| Compound | Space group | System | Functional | Remark | Result |
|---|---|---|---|---|---|
| bare molybdenum(110) | - | reaction Ru(tmm)(CO)3 → C7H5O3Ru* + H* (by C-H scission; Ru(tmm)(CO)3 = tricarbonyl(trimethylenemethane)ruthenium) at a full inhibitor layer of 3-hexyne (bound by hexyne → C6H9* + ½ H2; 3.3 per nm²), at a gas pressure of 10 Pa, in a 1.54 nm² simulation cell | transition-state theory on optB88-vdW//r2SCAN+rVV10 | not checked against measurements; with estimated vibrations | lg(k/s⁻¹) for the reaction starting from the adsorbed state, 250 °C -12.0 |
| amorphous InGaZnO4 | - | O atom (neighbours Ga at 1.91 Å (which has 3 O), Zn at 2.02 Å (4 O), Zn at 2.07 Å (4 O), Zn at 2.08 Å (4 O); 2.74 Å from the defect) at an O vacancy (charge 0; the missing O was bonded to 2 Ga and 1 Zn; nearest metals Ga at 1.4 Å, Ga at 1.5 Å, Zn at 2.8 Å, In at 2.9 Å and In at 3.4 Å) | HSE06 ΔSCF on r2SCAN geometries | not checked against measurements; a learned potential made the glass; includes a lasting rearrangement of the glass | E_B(O 1s) − ⟨E_B(O 1s, defect-free film)⟩ -0.39 eV |
| a-Al2O3 (7.2 OH/nm²) | - | reaction O-H* + MoCl5 → O-MoCl4* + HCl at a full inhibitor layer of benzenethiol (bound by PhSH + OH* → C6H5S* + H2O; 2.7 per nm²), less one molecule per cell,, slab cell with a surface area of 1.11 nm² | optB88-vdW//r2SCAN+rVV10 | not checked against measurements; one patch of a glass that a learned potential made; the slab has a lower form | ΔE_TS (vs. separated reactants) -0.36 eV; activation barrier relative to the adsorbed state 1.47 eV; ΔE_TS = E_TS(with inhibitor) − E_TS(without inhibitor), best site on each surface 0.86 eV; final-state energy with products adsorbed, relative to reactants at infinite separation -0.82 eV; reaction energy including product desorption, relative to the separated reactants -0.56 eV |
| chlorine-passivated Si0.5Ge0.5(100)-2×1 surface with a single Cl bonded to every dimer atom | - | etch step (*Ge)SiCl3 + *Ge-Cl → *Ge-*Ge + SiCl4(g), where the two that stay were already bonded before the step (SiCl4 leaving, with a neighbour's Cl; once the site has reacted with 2 HCl), reacting Si initially has nearest neighbors Cl at 2.03, 2.03 and 2.04 Å and Ge at 2.43 Å and loses its bond to the one at 2.43 Å, 1.22 nm² cell | HSE06-D3(BJ)//r2SCAN+rVV10 with a ωB97M-V cluster correction | not checked against measurements; includes the strain of a crowded layer; may include the relief of strain in an etched pit; one random arrangement of the alloy | reaction energy (to the adsorbed products, before desorption) 0.25 eV |
| gas-phase dissociative ionization e⁻ + Si(SiMe3)F2 → Si(SiMe3)F + F⁺ + 2 e⁻ | - | - | ωB97M-V//ωB97X-D3(BJ) | not checked against measurements | thermodynamic threshold energy at 0 K 22.90 eV |
| S filling a single Ni vacancy 3.8 Å beneath the δ-Ni2Si(100) surface with Ni termination | - | b < a < c setting, S relaxes off-site | BEEF-vdW on rescaled rev-vdW-DF2 geometries | the same calculation in rev-vdW-DF2 missed its lab check on pure metals; the clean slab may be magnetic | ΔE_subst with H2S(g) → S + H2(g) as the S source and ferromagnetic Ni(s) as the Ni sink 2.09 eV |
| reaction Al(CH3CH(CH3)O)* → Al* + CH3CH(CH3)O* on Al-terminated γ-TiAl(110) | - | - | r2SCAN+rVV10//rev-vdW-DF2 | the same calculation in rev-vdW-DF2 missed its lab check; the saddle has no imaginary mode on a rigid slab; the slab's lower magnetic state isn't used | activation barrier relative to the adsorbed reactant 0.94 eV |
| gaseous VF4 | - | name: vanadium tetrafluoride | binary-encounter-Bethe (BEB) theory on Hartree-Fock orbitals with an ωB97M-V threshold | not checked against measurements; its ionization threshold is unsure; Hartree-Fock's electronic state may differ from DFT's; a structure keeps a stray imaginary mode | Maxwell-averaged electron ionisation rate coefficient ⟨σv⟩ at T_e = 2 eV 1.3e-17 m³/s; Maxwell-averaged electron ionisation rate coefficient ⟨σv⟩ at T_e = 3 eV 1.8e-16 m³/s; Maxwell-averaged electron ionisation rate coefficient ⟨σv⟩ at T_e = 5 eV 2.2e-15 m³/s; Maxwell-averaged electron ionisation rate coefficient ⟨σv⟩ at T_e = 10 eV 2.1e-14 m³/s |
| B19 WIr | Pmma | (101) single crystal, in-plane transport perpendicular to [010], fully diffuse surface scattering (p = 0) | r2SCAN + a Boltzmann size-effect model | not checked against measurements; its bulk resistivity comes from a calculation that missed its lab check | 295 K resistivity of a square nanowire, 5 nm × 5 nm cross-section 28.4 μΩ-cm; 295 K resistivity of a square nanowire, 10 nm × 10 nm cross-section 19.9 μΩ-cm; 295 K resistivity of a square nanowire, 20 nm × 20 nm cross-section 15.7 μΩ-cm |
| a-SiO2 (4.1 OH/nm²) | - | N atom (in C2H6NSn; bonded to 2 C and Sn) of the adsorbed product of the step O-H* + (O)2Sn(NMe2)2* → (O)3Sn(NMe2)* + HNMe2 (earlier: Sn(NMe2)4 binds at O-H and loses NMe2 as HNMe2, then the grafted group loses NMe2 as HNMe2 to another O-H), adsorbate coverage of 0.69 per nm² | r2SCAN+rVV10 | one small patch, and a learned potential made the glass; the surface is metastable, as it has a lower form; the product may have lower forms | nitrogen–carbon bond length 1.46 Å; nitrogen–tin bond length 1.99 Å; Δz above the uppermost heavy atom of the adsorbate-free surface 1.9 Å |
| TiO2 in its rutile form | - | epitaxial (111) film, 25% of the misfit to WO2 accommodated elastically, space group C2/c, undistorted rutile axes with a ≤ b | r2SCAN+rVV10 | not checked against measurements; from finite fields, so perhaps 2-3% low | high-frequency dielectric constant along a 6.14; electronic dielectric constant ε_∞ along b 6.14; optical-frequency dielectric constant for E ∥ c 7.54 |
| substitutional F at the O site in a-InGaZnO with In:Ga:Zn = 2:1:2 | - | mean across sites, E_F at CBM, reservoirs ½F2 and ½O2 | r2SCAN meta-GGA | a learned potential made the glass; not checked against measurements; some sites trap no further electrons; some of its traps are shallow in r2SCAN, and may ionise in a larger cell | ΔE_f (charge -1) 1.00 eV |
| PSG with a 1:8 P:Si atomic ratio (modeled as Si32P4O74) | - | one H2O molecule, transition state at the bottleneck of one cell, in a ring of 6 Si, 1 P and 7 O atoms, centered 2.32 Å from the nearest atom of the unperturbed glass, shortest contact H–O 2.05 Å | r2SCAN+rVV10 | the glass is a bond-switching model; one of the path's saddles is unconfirmed, so the barrier may be too low | 7th highest harmonic eigenfrequency of the guest with the glass immobilised 250 cm^-1; 8th highest harmonic eigenfrequency of the guest with the glass immobilised 210 cm^-1 |
| non-crystalline Si3N4 with 4.3 surface NH2 and 4.3 surface NH per square nanometer | - | reaction N-H* + MoO2Cl2 → N-MoO2Cl* + HCl at a full inhibitor layer of methanesulfonic acid (bound by MeSO3H + NH2* → CH3SO3* + NH3; 3.4 per nm²), slab cell with a surface area of 1.16 nm² | optB88-vdW//r2SCAN+rVV10 | not checked against measurements; its edge-sharing tetrahedra may be unusually reactive; one patch of a glass that a learned potential made; the slab has a lower form | ΔE_TS (vs. separated reactants) 0.98 eV; activation barrier relative to the adsorbed state 1.79 eV; final-state energy with products adsorbed, relative to reactants at infinite separation -0.01 eV; reaction energy including product desorption, relative to the separated reactants 0.33 eV |
| Hf(MeCp)2Me(OMe) adsorbed on 4H-SiC(0001), with one OH on each top Si atom | - | intact molecule, surface coverage 0.56 nm^-2 | r2SCAN+rVV10 | an idealized termination | surface deformation energy 0.02 eV; ΔE_def of the adsorbate 0.01 eV; interaction energy (E_int) of the distorted fragments, adsorbate and surface -0.79 eV; nonlocal dispersion component of E_ads -0.57 eV |
| bare tungsten(110) | - | reaction Hf(NMe2)4 → C8H23HfN4* + H* (by C-H scission; Hf(NMe2)4 = tetrakis(dimethylamido)hafnium) at a full inhibitor layer of bis(dimethylamino)dimethylsilane (bound by SiMe2(NMe2)2 → SiC4H12N* + C2H6N*; 1.3 per nm²), slab cell with a surface area of 1.48 nm² | r2SCAN+rVV10 | an unconfirmed saddle; the inhibitors move aside, over an unknown barrier | r‡(C–H) for the reacting atoms 1.58 Å; r‡(H–W) for the reacting atoms 1.87 Å; r‡(C–W) for the reacting atoms 2.39 Å |